DFT results

Ag9Si2O8(NO3) in P1; r2SCAN; non-SOC r2SCAN band gap: 0.60 eV
BiTeSe in C2/m; r2SCAN; non-SOC r2SCAN band gap: 0.32 eV
PdTeO$_{4}$ in C2/c, #15; r2SCAN; non-SOC r2SCAN band gap: 1.31 eV
TlHgPF$_{6}$ in Cm, #8; r2SCAN; non-SOC r2SCAN band gap: 2.66 eV
Cs2YInI6 in Fm-3m; r2SCAN; non-SOC r2SCAN band gap: 2.52 eV
AuBrF$_{2}$ in C2/m, #12; r2SCAN; non-SOC r2SCAN band gap: 1.59 eV
Sr$_{2}$PbSe$_{3}$ in Immm, #71; r2SCAN; non-SOC r2SCAN band gap: 2.32 eV
C$_{8}$H$_{8}$Br$_{2}$F$_{2}$ in P2$_{1}$/c, #14; r2SCAN; non-SOC r2SCAN band gap: 5.08 eV
CsRb2Br3 in P-3m1; r2SCAN; non-SOC r2SCAN band gap: 4.96 eV
RbTlPb$_{2}$F$_{6}$ in Amm2, #38; r2SCAN; non-SOC r2SCAN band gap: 3.53 eV
C$_{13}$H$_{8}$CuN$_{7}$S in P2$_{1}$/m, #11; r2SCAN; non-SOC r2SCAN band gap: 0.46 eV
LaNiN$_{3}$ in C2/m, #12; r2SCAN; non-SOC r2SCAN band gap: 0.41 eV